Hf2ZrAs(041) surface [Cmcm, No. 63] / DFT (r2SCAN) / vacuum work function 3.81 eV
TaBeGa [C2/m], (111) surface / DFT (r2SCAN) / vacuum work function 4.77 eV